Formula & Symmetry & Case & Functional & Remark & Result \\
\hline
Ni₂AuSn₄ & R3̄m & Li at the Au position (Li_Au), 1 in 4 & HSE06 hybrid DFT & - & density of states within about 0.4 eV of the Fermi level 0.294 states/eV per atom \\
CaAuIn & Pnma & Pb substituting for In, 12.5% Pb & DFT-LDA & - & density of states within about 0.4 eV of the Fermi level 0.470 states/eV per atom \\
SrAl₂Ge₂ & Fmmm & - & r2SCAN meta-GGA & doubtful: it relaxed to a cell whose proportions differ from the given one's by over 8% & density of states within about 0.4 eV of the Fermi level 0.164 states/eV per atom \\
AgGaAl₅ & P4/mmm & Hg at the Ga position (Hg_Ga), 1 in 4 & r2SCAN meta-GGA & - & density of states within about 0.4 eV of the Fermi level 0.374 states/eV per atom \\
HfPt₂Ni & P4/mmm & Fe at the Hf position (Fe_Hf), 1 in 8 & r2SCAN+rVV10 & - & density of states within about 0.4 eV of the Fermi level 0.338 states/eV per atom; spin polarisation near the Fermi level -28.66 %; net spin moment of the cell 4.932 μB; largest spin moment on one atom 3.644 μB \\
ZrWMo2S8 & P-6m2 & - & OFR2 & - & density of states within about 0.4 eV of the Fermi level 0.142 states/eV per atom \\
Fe₄PtPd₂Ni₃ & P4mm & Cr at the Fe position (Cr_Fe) (site 4 of 4), 25% Cr & MS2 & - & density of states within about 0.4 eV of the Fermi level 0.810 states/eV per atom; spin polarisation near the Fermi level -30.40 %; net spin moment of the cell 13.18 μB; largest spin moment on one atom 3.011 μB \\
Cu₂C₃S₃ & P1̄ & Pb at the S position (Pb_S) (site 1 of 3), 1 in 12 & r2SCAN meta-GGA & - & density of states within about 0.4 eV of the Fermi level 0.164 states/eV per atom \\
IrRh₂In₃ & Cmmm & - & GGA-PBEsol & - & density of states within about 0.4 eV of the Fermi level 0.350 states/eV per atom; shear modulus (Hill average) 66.57 GPa; Young's modulus (Hill average) 178.2 GPa; Poisson's ratio (Hill average) 0.338; longitudinal speed of sound in a polycrystal 4.650 km/s; transverse speed of sound in a polycrystal 2.300 km/s \\
MoAl & P4/nmm & - & r2SCAN meta-GGA & - & density of states within about 0.4 eV of the Fermi level 0.481 states/eV per atom; shear modulus (Hill average) 111.2 GPa; Young's modulus (Hill average) 276.0 GPa; elastic constant C11 312.5 GPa; elastic constant C12 89.72 GPa; elastic constant C13 130.2 GPa \\
La₃Rh₂ & R3̄ & Hf at the La position (Hf_La) (4-fold site), 1 in 18 & r2SCAN+SOC & - & density of states within about 0.4 eV of the Fermi level 0.794 states/eV per atom \\
Hf₄Ta₂Al₃C₃ & C2/c & neutral missing Al atom (V_Al) (site 1 of 2), 24-atom cell & HISS & - & density of states within about 0.4 eV of the Fermi level 0.361 states/eV per atom \\